Q: What does MACE-MPA-0 (machine-learned potential) give for a neutral In vacancy (site 5 of 7) in In7AlPAs7 (Pmm2) (32-atom cell, from the pure elements)?
A: The formation energy is 3.2 eV.

Task: estimate the r2SCAN result for a neutral Pd-site vacancy in Pt2PdAl (P4/mbm, No. 127) (32-atom supercell, elemental reference states).
Answer: formation energy 1.4 eV

Q: What does HSE06 give for a neutral Sb vacancy (site 4 of 4) in In5AlAs2Sb4 (P1) (36-atom cell, from the pure elements) (remark: doubtful: it includes the strain energy of another functional's geometry)?
A: The formation energy is 3.4 eV.

Task: estimate the WC result for a neutral Po-site vacancy in Ba2CuPoO6 (Fm-3m, No. 225) (40-atom supercell, elemental reference states) (remark: doubtful).
Answer: formation energy 6.4 eV

Task: estimate the rev-vdW-DF2 result for a neutral Ge-site vacancy (next to 3 Hf and 6 Ti) in HfTiGe (P31m, No. 157) (27-atom supercell, elemental reference states) (remark: doubtful: it includes the strain energy of another functional's geometry).
Answer: formation energy 3.3 eV

Q: What does LDA give for a neutral In vacancy (site 3 of 5) in In5AlN5As (P1) (24-atom cell, from the pure elements) (remark: doubtful: it includes the strain energy of another functional's geometry)?
A: The formation energy is 4.9 eV.

Q: What does PBEsol give for a neutral Co antisite on the Ni site in RhCo5Ni2 (Pmmn, No. 59) (32-atom supercell, elemental reference states)?
A: The formation energy is 0.1 eV.

Task: estimate the PBEsol result for a neutral Ru antisite on the Ta site in TaRuP (Pnma, No. 62) (24-atom supercell, elemental reference states).
Answer: formation energy 1.4 eV